DFT results

Calculations on monoclinic C13H11F6N4P (space group P21/m, no. 11) with r2SCAN+rVV10 yield a formation enthalpy of -0.6 eV per atom.
Calculations on monoclinic Fe2NbSe3 (space group P21/m, no. 11) with r2SCAN+rVV10 yield a formation enthalpy of -0.6 eV per atom.
With r2SCAN+rVV10, we obtain for monoclinic Rb3Sc2InS6 (space group C2/m, no. 12) a formation enthalpy of -1.7 eV per atom.
Calculations on V3Cr2Al2 (space group R-3m) with r²SCAN yield a formation enthalpy of -0.2 eV per atom.
Calculations on cubic Sc2AuZn (space group Fm-3m, no. 225) with r²SCAN yield a formation enthalpy of -0.6 eV per atom.
With r²SCAN, we obtain for AgCrSe2 (space group R-3m) a formation enthalpy of -0.5 eV per atom.
Calculations on rhombohedral BaSrNH (space group R3m, no. 160) with r²SCAN yield a formation enthalpy of -0.7 eV per atom.
With r2SCAN+rVV10, we obtain for monoclinic BaAu2GeTe2S2 (space group C2, no. 5) a formation enthalpy of -0.7 eV per atom.
With r2SCAN+rVV10, we obtain for monoclinic CsCr3Te5 (space group C2/m, no. 12) a formation enthalpy of -0.6 eV per atom.
With r²SCAN, we obtain for Na2AuZn3 (space group R-3m) a formation enthalpy of -0.2 eV per atom.
Calculations on monoclinic Ba4IrI2Br (space group P2/m, no. 10) with r2SCAN+rVV10 yield a formation enthalpy of -1.4 eV per atom.
Calculations on Mn2V3Sb(PO4)6 (space group P1) with r2SCAN+U yield a formation enthalpy of -2.4 eV per atom.
With r2SCAN+rVV10, we obtain for monoclinic ZnSb2F8 (space group C2/m, no. 12) a formation enthalpy of -2.5 eV per atom.
With r2SCAN+U, we obtain for Ra2Cu2AmNbO8 (space group P4/mmm) a formation enthalpy of -2.5 eV per atom.
With r²SCAN, we obtain for orthorhombic Cu2PtS4 (space group Imma, no. 74) a formation enthalpy of -0.3 eV per atom.
Calculations on monoclinic Rb2GeTeS2 (space group C2/m, no. 12) with r2SCAN+rVV10 yield a formation enthalpy of -1.0 eV per atom.